| Crystal | Space group | Case | Theory | Remark | E_f [eV/atom] | measured |
|---|---|---|---|---|---|---|
| zirconium oxide (ZrO2) | No. 137 | - | SevenNet-0 (machine-learned potential) | - | -3.33 | ZrO2 (baddeleyite, P21/c): formation enthalpy -1100.6 kJ/mol |
| Pb2SbCl | No. 156 | - | r2SCAN | - | -0.49 | - |
| Sc3YIn2Ga3N9 | No. 157 | - | vdW-DF | doubtful: it includes the strain energy of another functional's geometry | -0.87 | - |
| Co4InGe | No. 187 | - | PET-OMat-S (machine-learned potential) | - | 0.16 | - |
| CrCoSeTe | - | nanosheet | revPBE | doubtful: it includes the strain energy of another functional's geometry | -0.25 | - |
| CdZnS2 | P3m1 | - | LDA | - | -0.77 | - |
| VMo3STe7 | P3m1 | - | PBE | doubtful: it includes the strain energy of another functional's geometry | -0.31 | - |
| LiSb2NbO6 | No. 99 | - | PBE+D3(BJ) | - | -1.74 | - |
| TiSn2S4Se2 | - | sheet | PBE | - | -0.60 | - |
| ordered Si0.5Ge0.5O2 | No. 186 | - | LDA | doubtful: it includes the strain energy of another functional's geometry | -2.42 | - |
| SnReS2Se2 | No. 187 | - | LDA | - | -0.15 | - |
| W3TaS2Se6 | Pm | - | PBE+D3(BJ) | - | -0.71 | - |
| AgLiCaS2 | No. 119 | - | PBEsol | - | -0.68 | - |
| GaAl3PAs3 | Pm | - | PET-OMAD-S (machine-learned potential) | - | -0.43 | - |
| Pb2HgGa2O6 | No. 166 | - | PBEsol | - | -1.08 | - |
| Sc2O2Se | No. 139 | - | LDA | - | -3.20 | - |
| germanium(IV) nitride (Ge3N4) | No. 159 | - | PBE | doubtful: it includes the strain energy of another functional's geometry | -0.03 | Ge3N4 (phase not stated): formation enthalpy -15.1 kcal/mol, or -0.0935 eV/atom (298 K) |
| beta-PbO | Pbcm | started as Pca21 | rev-vdW-DF2 | - | -1.24 | formation enthalpy -218.1 kJ/mol (massicot, 298.15 K) |
| ordered EuSe0.5Te0.5 | No. 123 | - | PET-OMat-S (machine-learned potential) | - | -1.85 | - |
| ordered InSe0.5S0.5 | No. 187 | - | rev-vdW-DF2 | - | -0.53 | - |
| PbSi4CGe4 | No. 8 | - | SCAN | doubtful: it includes the strain energy of another functional's geometry | 0.27 | - |
| ordered Hg0.5Zn0.5Se | No. 156 | - | PBE | - | -0.42 | - |
| ordered Sn0.2Si0.8C | No. 156 | - | PET-OMAD-S (machine-learned potential) | - | 0.04 | - |
| PbSi5N8 | No. 166 | - | MACE-MPA-0+D3(BJ) (machine-learned potential) | - | -0.60 | - |